DFT results

PBE0 gives Zn substituting for Hg (next to 2 Se and 2 Te) in Hg4SSe2Te (space group Pmm2) (1 in 16) (remark: doubtful) a calculated max. energy gap near EF of 0.324 eV and a calculated E_LUMO − E_HOMO of 0.324 eV.
r2SCAN-L gives MgZn7S7Te (space group P1) a calculated max. energy gap near EF of 1.370 eV and a calculated E_LUMO − E_HOMO of 1.370 eV.
Experiment gives La2O3 (C-form, Ia-3) an optical gap of 5.6 eV (film, onset of strong absorption, UV absorption edge). HISS predicts that a Cd-on-La substitution (Cd_La) (site 1 of 2) in cubic lanthana (1 of 16 replaced) has a calculated max. energy gap near EF of 4.543 eV, a calculated E_LUMO − E_HOMO of 0.000 eV, a M_tot per cell of 1 Bohr magnetons and a largest local spin magnetic moment μ_spin of 0.165 Bohr magnetons.
r2SCAN+rVV10 gives an As-on-S substitution (As_S) in AuGaS2 (space group R-3m, #166) (1 of 14 replaced) a calculated max. energy gap near EF of 0.660 eV and a calculated E_LUMO − E_HOMO of 0.000 eV.
HSE06 hybrid DFT gives Cs2LuAgCl6 (space group Fm-3m, #225) a calculated max. energy gap near EF of 5.343 eV and a calculated E_LUMO − E_HOMO of 5.343 eV.
Experiment gives In0.5Ga0.5As (alloy) a band gap of 0.8 eV (polycrystal, 100 K, direct, n = 5e16 to 2.5e18 cm-3, photoconductivity). r2SCAN meta-GGA predicts that ordered In0.5Ga0.5As (space group Pmm2, #25) has a calculated max. energy gap near EF of 0.277 eV and a calculated E_LUMO − E_HOMO of 0.277 eV.
In the lab, undoped AgCl (Fm-3m) shows a band gap of 3.2 eV (indirect). HSE06 hybrid DFT predicts that a Br-on-Cl substitution (Br_Cl) (site 2 of 3) in AgCl (silver chloride) (space group R3m, #160) (1 of 12 replaced) has a calculated max. energy gap near EF of 2.734 eV and a calculated E_LUMO − E_HOMO of 2.734 eV.
SOGGA11-X gives AgAsS (space group Pnma, #62) (remark: doubtful) a calculated max. energy gap near EF of 2.538 eV and a calculated E_LUMO − E_HOMO of 2.538 eV.